DFT results

Q: What does CCSD(T)//ωB97X-D3(BJ) give for the gas-phase protolysis HfF4 + HCOOH → Hf(HCOO)F3 + HF (remark: the same calculation in ωB97M-V missed its lab check on activation energies; the saddle lies below the separated products; its basis overbinds saddles with such heavy atoms, so the barrier is probably too low)?
A: The activation enthalpy ΔH‡ at 298 K for the singlet pathway from isolated reactants is -22.9 kJ/mol.

Q: What does ωB97M-V//ωB97X-D3(BJ) give for the gas-phase dissociative ionization e⁻ + GeH3(NHtBu) → GeH3⁺ + NHtBu + 2 e⁻ (remark: not checked against measurements)?
A: The E_th (thermochemical, 0 K) is 11.18 eV.

Q: What does r2SCAN+rVV10//rev-vdW-DF2 give for the reaction Ta(NH3)Cp(CO)* → Ta(NH2)Cp(CO)* + H* on N-terminated ε-TaN(10-11) (remark: this method puts whole depositions too far uphill)?
A: The reaction energy relative to isolated adsorbed species, without coadsorbate interactions is -1.56 eV.

Q: What does a collision-limit estimate on PBE0-D3(BJ) give for the gas-phase reaction SiH2(thf) → SiH2 + THF (thf: tetrahydrofuran) (remark: not checked against measurements)?
A: The upper limit of log10 k∞ (k∞ in s⁻¹) at 200 °C is 6.6, the upper limit of log10 k∞ (k∞ in s⁻¹) at 300 °C is 8.5 and the upper limit of log10 k∞ (k∞ in s⁻¹) at 400 °C is 9.8.

Q: What does r2SCAN+rVV10 give for the Ir(001)/P4mm-KNbO3(001)/Ir(001) junction in short circuit (17 cation planes thick, ending in NbO2, fcc Ir strained to fit the film, abrupt single-domain model, planes counted from the interface that the polarization points away from) (remark: not checked against measurements)?
A: The Fermi-level density of states of cation layer 7 is 0.0048 per eV per cation, the Fermi-level density of states of cation layer 8 is 0.00022 per eV per cation, the Fermi-level density of states of cation layer 9 is 0.024 per eV per cation, the Fermi-level density of states of cation layer 10 is 0.00093 per eV per cation, the Fermi-level density of states of cation layer 11 is 0.098 per eV per cation and the Fermi-level density of states of cation layer 12 is 0.0024 per eV per cation.

Task: estimate the HSE06 on r2SCAN geometries result for an In atom (with a share of the trapped electrons; neighbours O at 2.18, 2.27, 2.35 and 2.41 Å; nearest metal Zn at 2.74 Å; 1.62 Å from the defect) at an O vacancy (charge 0; the missing O was bonded to 1 In and 3 Zn; nearest metals In at 1.6 Å, Zn at 1.8 Å, Zn at 2.2 Å, Zn at 2.6 Å and In at 3.2 Å) in am-InGaZnO4 (remark: such values missed their lab check, which had only other elements; a learned potential made the glass).
Answer: quadrupole coupling constant C_Q of ¹¹⁵In -121 MHz and η (EFG) 0.67

Task: estimate the r2SCAN on HSE06 geometries result for the C self-interstitial in β-silicon carbide (3C polytype, charge +1, spin 1/2, about D2 symmetry, nucleus: C with 4 Si at 1.84 to 1.90 Å, 2.79 Å from the atom with the most spin, mean of 4 alike) (remark: in a test radical the isotropic part was over 25% off the all-electron value).
Answer: isotropic ¹³C hyperfine coupling constant 22.6 MHz and dipolar ¹³C hyperfine coupling constant T (A∥ = a_iso + 2T) 3.59 MHz

Q: What does ωB97M-V/SMD//B3LYP-D4 give for Si–F bond cleavage in Si(OH)2F-F by H2O in aqueous solution (3 further explicit waters, in pure water, associative path) (remark: this method missed its lab check)?
A: The E_el(product complex) − E_el(separated reactants) is -25.4 kJ/mol.

Task: estimate the RPBE ΔSCF on r2SCAN+rVV10 geometries result for a C atom (in C14H17Ru; bonded to H, 2 C and Ru, and to Ru of the surface) of reacted Ru(EtCp)2 (split into C14H17Ru (on Al and Ru) and H (on Ru)) on bare RuAl(110) (coverage 1.00 per nm²) (remark: not checked against measurements; other products may be lower).
Answer: C 1s binding energy shift relative to C bonded to H, 2 C and Ru in gas-phase Ru(EtCp)2 (1.43, 1.43 and 2.18 Å from its heavy neighbors), with the adsorbate-free surface's work function added -0.68 eV

Task: estimate the HSE06-D3(BJ)//r2SCAN+rVV10 result for the etch step (*N)SiF3 + HF(g) + H2O(g) → *NH + H2O(g) + SiF4(g) (HF breaking the last Si-N back bond, with H2O as the proton's relay; once the site has reacted with 2 HF) on β-Si3N4(0001) with a mixed termination of 6.0 OH nm⁻² and 6.0 NH nm⁻² (1.50 nm² cell) (remark: not checked against measurements; the surface is metastable, as it has a lower form).
Answer: total adsorption energy of the two co-adsorbed reactants (negative for exothermic adsorption) -1.18 eV, relative energy of the separated products (separated reactants = 0) -0.78 eV, E(adsorbed products) − E(separated reactants) -1.64 eV and energy to remove the two co-adsorbed product molecules to the gas phase 0.86 eV

Task: estimate the rev-vdW-DF2 result for CF2 over Mo(110) half covered by a (2×1) O adlayer in threefold hollows (coverage 0.89 per nm², intact) (remark: not checked against measurements).
Answer: E_ad (negative values indicate attraction to the surface) -2.16 eV

Q: What does r2SCAN ΔSCF give for a vacant Si site in α-quartz silica (charge -4, atom: Si with 5 O at 1.66 to 1.85 Å and 1 Si at 2.50 Å, 1.8 Å from the defect) (remark: such values missed their lab check; the frozen core may make Si's shifts 10 to 20% too large)?
A: The final-state contribution to the Si 2p core-level shift relative to the perfect crystal is -0.30 eV.

Task: estimate the scalar-relativistic LDA result for the isolated neutral P–Bi diatomic system (lowest electronic state found, classical scattering by the repulsive part of the potential, by centre-of-mass energy) (remark: not checked against measurements).
Answer: diffusion cross-section Q⁽¹⁾ at E = 100 eV 4.44 Å², diffusion cross-section Q⁽¹⁾ at E = 300 eV 2.72 Å², diffusion cross-section Q⁽¹⁾ at E = 1000 eV 1.46 Å² and diffusion cross-section Q⁽¹⁾ at E = 3000 eV 0.733 Å²

Q: What does r2SCAN+rVV10 give for the reaction O-H* + HfCl4 → O-HfCl3* + HCl (first ligand exchange) on Ta2O5 (amorphous, OH coverage 4.7 nm⁻²) (1.27 nm² cell) (remark: one patch of a glass that a learned potential made; other bonds change too)?
A: The zero-point vibrational energy (ZPVE) correction to the energy of reaction, from separated reactants to separated products is -0.12 eV.

Task: estimate the HSE06 result for monoclinic (P21/c) HfO2 with Y on 12.5% of the cation sites and F on 6.25% of the anion sites (stress-free, one quasi-random Hf28Y4O60F4 cell) (remark: not checked against measurements).
Answer: calculated band gap E_g (counting any defect levels) 5.88 eV

Q: What does transition-state theory on optB88-vdW//r2SCAN+rVV10 give for the reaction [C2H3O2]* + MoCl5 → Cl* + [C2H3O2]MoCl4* at a full inhibitor layer of acetic acid (bound by AcOH → C2H3O2* + ½ H2; 6.7 per nm²) on bare Cu(111) (1.48 nm² cell, gas at 10 Pa) (remark: not checked against measurements; a higher saddle may lie on the way; an unconfirmed saddle; the adsorbed precursor is ionized, so this holds only at about one per cell; with estimated vibrations)?
A: The common logarithm of the forward reaction rate coefficient (per second, from the adsorbed state) at 400 °C is 3.4.

Q: What does HSE06 on r2SCAN geometries give for a Ga atom (neighbours O at 1.83, 1.86 and 1.95 Å; H at 1.57 Å; nearest metal In at 3.02 Å; 1.57 Å from the defect) at interstitial H (charge -1; as H on metal; nearest metals Ga at 1.6 Å, Zn at 2.4 Å, In at 2.7 Å, In at 3.3 Å and In at 3.3 Å) in amorphous oxide with a metal composition of In:Ga:Zn = 2:1:1 (remark: such values missed their lab check; a learned potential made the glass; usually not the lowest form at this charge)?
A: The quadrupole interaction constant C_Q of the ⁷¹Ga nucleus is -28.5 MHz and the η (EFG) is 0.74.

Q: What does B2GP-PLYP-D3(BJ)//ωB97X-D3(BJ) give for the gas-phase dissociative electron attachment e⁻ + Rh(acac)(CO) → Rh(CO) + acac⁻ (acac: acetylacetonato) (remark: not checked against measurements)?
A: The E_th (thermochemical, 0 K) is 0.69 eV.

Task: estimate the ωB97X-D3(BJ) result for the gas-phase ligand-exchange TS for TaF5 + SiH2I2 → TaF4I + SiH2FI (singlet path).
Answer: Ta···F separation in the bond undergoing cleavage 2.11 Å, Ta-F Mayer bond order (breaking bond) 0.42, Si···I separation in the bond undergoing cleavage 2.76 Å, Si-I Mayer bond order (breaking bond) 0.60, d(Ta–I) of the forming bond 2.80 Å and BO_Mayer(Ta–I) of the forming bond 0.68

Task: estimate the PBEsol on HSE06 geometries result for an Al dopant on a Hf site in monoclinic hafnium oxide [P2_1/c, no. 14] (charge +1, spin 1, about C1 symmetry, nucleus: Al with 6 O at 1.84 to 2.10 Å, part of the defect, 2.1 Å from the atom with the most spin) (remark: a lower, rearranged state exists; the isotropic part lacks core polarization).
Answer: ²⁷Al isotropic hyperfine coupling constant -6.95 MHz and axial hyperfine coupling constant b of ²⁷Al with A∥ = a + 2b 0.23 MHz

Task: estimate the a collision-limit estimate on ωB97M(2)//PBE0-D3(BJ) result for the gas-phase reaction Pd(hfac)2 → Pd(hfac) + hfac (hfac: hexafluoroacetylacetonato) (remark: not checked against measurements; the functionals disagree widely).
Answer: upper limit of log10 k∞ (k∞ in s⁻¹) at 200 °C -16.9, upper limit of log10 k∞ (k∞ in s⁻¹) at 300 °C -9.9 and upper limit of log10 k∞ (k∞ in s⁻¹) at 400 °C -5.1

Q: What does transition-state theory on HSE06-D3(BJ)//r2SCAN+rVV10 give for the ligand transfer F* + CCl4 → Cl* + CFCl3, which hands Cl to a top Ga atom (originally bonded to 3 F and 2 O) on fluorinated β-Ga2O3(010), θ(F) = 11.6 nm⁻² (1.37 nm² cell) (remark: r2SCAN+rVV10 missed its lab check on barriers; the saddle may be that of another motion; the surface is metastable, as it has a lower form)?
A: The log10 r (r in s⁻¹ per free site) from the gas phase at 1 Torr, 150 °C is 0.8, the log10 r (r in s⁻¹ per free site) from the gas phase at 1 Torr, 250 °C is 1.0, the log10 r (r in s⁻¹ per free site) from the gas phase at 1 Torr, 350 °C is 1.2, the base-10 logarithm of the forward rate constant in s⁻¹ at 150 °C, with the adsorbed state as the initial state is 6.0, the base-10 logarithm of the forward rate constant in s⁻¹ at 250 °C, with the adsorbed state as the initial state is 7.3 and the base-10 logarithm of the forward rate constant in s⁻¹ at 350 °C, with the adsorbed state as the initial state is 8.2.

Q: What does transition-state theory on r2SCAN+rVV10 give for the reaction SiH4(g) + H* → SiH3* + H2(g) (exchange with a surface group; the molecule's Si atom gives one of its own H atoms to the leaving group, and takes the surface's) at a surface Si atom on H-covered Si0.75Ge0.25(001)-2×1, strained to the lattice of Si (−1.0%) (2.36 nm² cell) (remark: not checked against measurements; one random arrangement of the alloy)?
A: The log10 r (r in s⁻¹ per free site), from the gas phase at 1 Torr and 400 °C is -11.5, the log10 r (r in s⁻¹ per free site), from the gas phase at 1 Torr and 600 °C is -7.7, the log10 r (r in s⁻¹ per free site), from the gas phase at 1 Torr and 800 °C is -5.2 and the log10 r (r in s⁻¹ per free site), from the gas phase at 1 Torr and 1000 °C is -3.5.

Task: estimate the ωB97X-D3(BJ) result for gaseous Rh(NH2NH)(cod) (cod: 1,5-cyclooctadiene).
Answer: electric dipole moment 2.31 D